Within r2SCAN ΔSCF, a Ga atom (neighbours O at 1.82, 1.84, 1.85 and 1.87 Å; nearest metal In at 2.99 Å) in amorphous InGaZnO4 (cooled at 270 K/ps) (defect-free, quenched sample 3) (remark: not checked against measurements; a learned potential made the glass) is found to have a core-electron binding energy shift ΔCEBE of Ga 2p from the Ga mean in the defect-free film of -0.10 eV. Within r2SCAN ΔSCF, a Ga atom (neighbours O at 1.84, 1.98, 1.98 and 2.01 Å; H at 1.60 Å; nearest metal Ga at 2.92 Å; 1.6 Å from the defect) at an O vacancy holding two H (charge 0; as two H on metals; the missing O was bonded to 3 Ga; nearest metals Ga at 1.6 Å, Ga at 1.8 Å, Ga at 2.7 Å, Ga at 2.8 Å and Ga at 3.4 Å) in amorphous Ga2O3 (remark: not checked against measurements; a learned potential made the glass) is found to have a core-electron binding energy shift ΔCEBE of Ga 2p from the Ga mean in the defect-free film of 0.04 eV. Within r2SCAN ΔSCF, the gallium-phosphorus pair (Ga(Si)–P(Si)) in alpha-quartz silica (#154) (charge 0, atom: Ga with 4 O at 1.78 to 1.90 Å, part of the defect) (remark: such values missed their lab check, which had only other elements) is found to have a Ga 2p BE shift referenced to the gallium-on-silicon defect with charge -1 of 1.35 eV, an initial-state Ga 2p binding-energy shift with respect to the Ga_Si defect with charge -1 of 1.34 eV and a final-state screening term in ΔEB(Ga 2p) relative to Ga_Si(q = -1) of 0.01 eV. A Ga atom (with a share of the trapped electrons; neighbours O at 1.84, 1.89 and 2.03 Å; nearest metal Ga at 2.57 Å; 1.54 Å from the defect) at an O vacancy (charge 0; the missing O was bonded to 3 Ga; nearest metals Ga at 1.4 Å, Ga at 1.5 Å, Ga at 2.3 Å, Ga at 2.7 Å and Ga at 3.4 Å) in amorphous InGaO_x (In/Ga = 1/5) was studied in LAK ΔSCF on r2SCAN geometries (remark: not checked against measurements; a learned potential made the glass; includes a lasting rearrangement of the glass), where its core-electron binding energy shift ΔCEBE of Ga 2p from the Ga mean in the defect-free film equals -0.15 eV.